Simulation summary

Q: What does r2SCAN give for Mg and Hf co-doped wurtzite AlN (16.7% and 16.7% of cation sites, respectively) ((0001) thin film, in-plane biaxial strain 0%, one Al₃₂Mg₈Hf₈N₄₈ quasirandom supercell, homogeneous ferroelectric switching along the path through the planar h-BN-like configuration) (remark: not checked against measurements)?
A: The switching barrier is 263.4 meV per formula unit, the energy of the reversed state relative to the start, with the dopants left in place is -5.8 meV per formula unit and the spontaneous polarization (half the charge switched along c) is 116.7 μC/cm².

Q: What does transition-state theory on r²SCAN+rVV10 give for the reaction P(SiH3)3(g) + Cl* → P(SiH3)2* + SiH3Cl(g) (exchange with a surface group; the two bonds swap partners) at a surface Sn atom next to Ge on Cl-covered Ge(001)-2×1 (2.56 nm² cell) (remark: not checked against measurements)?
A: The log10 of the rate of crossing the barrier in s⁻¹ (from the gas at 1 Torr, per free site, 300 °C) is -3.5, the log10 of the rate of crossing the barrier in s⁻¹ (from the gas at 1 Torr, per free site, 400 °C) is -3.1, the log10 of the rate of crossing the barrier in s⁻¹ (from the gas at 1 Torr, per free site, 500 °C) is -2.8, the log10 of the rate constant of crossing the barrier in s⁻¹ (from the adsorbed state, 300 °C) is 5.8, the log10 of the rate constant of crossing the barrier in s⁻¹ (from the adsorbed state, 400 °C) is 6.7 and the log10 of the rate constant of crossing the barrier in s⁻¹ (from the adsorbed state, 500 °C) is 7.5.

Q: What does optB88-vdW on rev-vdW-DF2 geometries give for an ordered monolayer of the phosphonic acid C4H11O3P (R-PO(OH)2 → RPO3H* + ½ H2, R = butyl) on clean Cu(110) (grafting density 3.19 molecules/nm², 2 per simulation cell) (remark: not checked against measurements; noisy by about 0.05 eV)?
A: The work function of the uncoated surface is 4.76 eV.

Q: What does r²SCAN on PBEsol geometries give for randomly placed Mo atoms on Al sites in CuAl2 (I4/mcm) (2.9 per 100 lattice sites, or 4% of the Al sites)?
A: The rough share of the projected density of states at the Fermi level (on Cu) is 44 %, the rough share of the projected density of states at the Fermi level (on Al) is 33 % and the rough share of the projected density of states at the Fermi level (on Mo) is 23 %.